When triclinic Ta2NbMo3Co15Pt3 (space group P1) is calculated with PET-OMat-S (machine-learned potential), the VRH shear modulus G is 118.5 GPa, the aggregate Young's modulus Y (VRH) is 303.4 GPa, the highest Gamma-point phonon wavenumber of the calculated cell is 279.3 cm^-1, the energy of mixing ΔE_mix (reference states: TaMoCo5Pt and NbMoCo5Pt, both in space group P1) is 0.169 meV atom⁻¹, the Voigt-Reuss-Hill Poisson ratio ν_VRH is 0.280 and the longitudinal wave velocity of the polycrystalline aggregate is 5.625 km/s.

We ran MACE-MPA-0 (machine-learned potential) on monoclinic MgBe2Se3 (space group Cc) and found that its VRH shear modulus G is 31.43 GPa, its aggregate Young's modulus Y (VRH) is 80.79 GPa and its Voigt-Reuss-Hill Poisson ratio ν_VRH is 0.285.

We ran MACE-MPA-0 (machine-learned potential) on tetragonal Nb2CrRu (space group P4/mmm) and found that its VRH shear modulus G is 73.32 GPa, its aggregate Young's modulus Y (VRH) is 200.2 GPa, its elastic stiffness coefficient c11 is 397.5 GPa, its elastic stiffness coefficient c12 is 165.7 GPa, its elastic stiffness coefficient c13 is 176.7 GPa and its elastic stiffness coefficient c33 is 393.9 GPa.

We ran DFT-r2SCAN on Rb2InGaAs2O (space group Cm) and found that its VRH shear modulus G is 20.40 GPa, its aggregate Young's modulus Y (VRH) is 50.26 GPa, its energy of mixing ΔE_mix (reference states: Rb2In2As2O and Rb2Ga2As2O, both in space group C2/m) is 9.293 meV atom⁻¹, its Voigt-Reuss-Hill Poisson ratio ν_VRH is 0.232, its longitudinal wave velocity of the polycrystalline aggregate is 3.518 km/s and its polycrystalline shear wave velocity is 2.079 km/s.

When rhombohedral SrNiCuSi (space group R3m) is calculated with SevenNet-0 (machine-learned potential), the VRH shear modulus G is 25.07 GPa, the aggregate Young's modulus Y (VRH) is 67.00 GPa, the elastic stiffness coefficient c11 is 151.9 GPa, the elastic stiffness coefficient c12 is 78.37 GPa, the elastic stiffness coefficient c13 is 31.64 GPa and the elastic stiffness coefficient c33 is 80.56 GPa.

We ran PET-OMat-S (machine-learned potential) on hexagonal ZrCr6Ge6 (space group P6/mmm) and found that its VRH shear modulus G is 102.0 GPa, its aggregate Young's modulus Y (VRH) is 252.3 GPa, its elastic stiffness coefficient c11 is 277.4 GPa, its elastic stiffness coefficient c12 is 89.41 GPa, its elastic stiffness coefficient c13 is 89.65 GPa and its elastic stiffness coefficient c33 is 351.3 GPa.

When tetragonal Ta12Os3Ru (space group I4/mmm) is calculated with PET-OMat-S (machine-learned potential), the VRH shear modulus G is 93.13 GPa, the aggregate Young's modulus Y (VRH) is 246.1 GPa, the highest Gamma-point phonon wavenumber of the calculated cell is 192.6 cm^-1, the energy of mixing ΔE_mix (reference states: Ta3Ru and Ta3Os, both in space group P4/mmm) is -0.785 meV atom⁻¹, the Voigt-Reuss-Hill Poisson ratio ν_VRH is 0.321 and the longitudinal wave velocity of the polycrystalline aggregate is 4.537 km/s.

When orthorhombic Na2AgCl3 (space group Fmmm) is calculated with DFT-PBEsol, the VRH shear modulus G is 13.60 GPa, the aggregate Young's modulus Y (VRH) is 36.02 GPa, the Voigt-Reuss-Hill Poisson ratio ν_VRH is 0.324, the longitudinal wave velocity of the polycrystalline aggregate is 3.924 km/s, the polycrystalline shear wave velocity is 2.001 km/s and the ΘD (elastic) is 241.2 K.

When HfRhNiZn (space group I-4m2) is calculated with MACE-MPA-0 (machine-learned potential), the VRH shear modulus G is 48.90 GPa, the aggregate Young's modulus Y (VRH) is 133.8 GPa, the elastic stiffness coefficient c11 is 215.6 GPa, the elastic stiffness coefficient c12 is 124.9 GPa, the elastic stiffness coefficient c13 is 161.5 GPa and the elastic stiffness coefficient c33 is 200.3 GPa.

When monoclinic InGa2BP4 (space group Pm) is calculated with DFT-r2SCAN, the VRH shear modulus G is 59.18 GPa, the aggregate Young's modulus Y (VRH) is 146.2 GPa, the energy of mixing ΔE_mix (reference states: Ga3BP4 and In3BP4, both in space group Pmm2) is 26.33 meV atom⁻¹, the Voigt-Reuss-Hill Poisson ratio ν_VRH is 0.235, the estimated Vickers hardness (empirical correlation) is 8.936 GPa and the longitudinal wave velocity of the polycrystalline aggregate is 6.351 km/s.

We ran PET-OMat-S (machine-learned potential) on HfTiRh2Si2 (space group Pmn21) and found that its VRH shear modulus G is 83.03 GPa, its aggregate Young's modulus Y (VRH) is 216.2 GPa, its highest Gamma-point phonon wavenumber of the calculated cell is 384.2 cm^-1, its energy of mixing ΔE_mix (reference states: TiRhSi and HfRhSi, both in space group Pnma) is 6.031 meV atom⁻¹, its Voigt-Reuss-Hill Poisson ratio ν_VRH is 0.302 and its longitudinal wave velocity of the polycrystalline aggregate is 5.743 km/s.

We ran PET-MAD-S 1.6 (machine-learned potential) on orthorhombic Y8P4TeSe3 (space group Imm2) and found that its VRH shear modulus G is 44.14 GPa, its aggregate Young's modulus Y (VRH) is 108.7 GPa, its highest Gamma-point phonon wavenumber of the calculated cell is 305.3 cm^-1, its energy of mixing ΔE_mix (reference states: Y2PTe and Y2PSe, both in space group P63/mmc) is 6.860 meV atom⁻¹, its Voigt-Reuss-Hill Poisson ratio ν_VRH is 0.231 and its longitudinal wave velocity of the polycrystalline aggregate is 4.980 km/s.

When orthorhombic CaMgC3 (space group Pmn21) is calculated with DFT-HSE06, the VRH shear modulus G is 29.85 GPa, the aggregate Young's modulus Y (VRH) is 79.06 GPa, the Voigt-Reuss-Hill Poisson ratio ν_VRH is 0.325, the longitudinal wave velocity of the polycrystalline aggregate is 7.094 km/s, the polycrystalline shear wave velocity is 3.616 km/s and the ΘD (elastic) is 493.4 K.

We ran SevenNet-l3i5 (machine-learned potential) on monoclinic Ca2Ni2Ge (space group C2/c) and found that its VRH shear modulus G is 28.27 GPa, its aggregate Young's modulus Y (VRH) is 74.01 GPa, its Voigt-Reuss-Hill Poisson ratio ν_VRH is 0.309, its longitudinal wave velocity of the polycrystalline aggregate is 4.688 km/s, its polycrystalline shear wave velocity is 2.464 km/s and its ΘD (elastic) is 306.0 K.

We ran PET-MAD-S 1.6+D3(BJ) (machine-learned potential) on triclinic SnGeTe3S (space group P1) and found that its VRH shear modulus G is 12.58 GPa, its aggregate Young's modulus Y (VRH) is 31.04 GPa, its highest Gamma-point phonon wavenumber of the calculated cell is 354.1 cm^-1, its Voigt-Reuss-Hill Poisson ratio ν_VRH is 0.234, its longitudinal wave velocity of the polycrystalline aggregate is 2.650 km/s and its polycrystalline shear wave velocity is 1.562 km/s.

We ran DFT-HSE06 on trigonal Nb4RuRhAl6 (space group P-3m1) and found that its VRH shear modulus G is 102.8 GPa, its aggregate Young's modulus Y (VRH) is 259.2 GPa, its highest Gamma-point phonon wavenumber of the calculated cell is 522.1 cm^-1, its energy of mixing ΔE_mix (reference states: Nb2RhAl3 and Nb2RuAl3, both in space group P63/mmc) is -4.384 meV atom⁻¹, its Voigt-Reuss-Hill Poisson ratio ν_VRH is 0.260 and its longitudinal wave velocity of the polycrystalline aggregate is 6.893 km/s.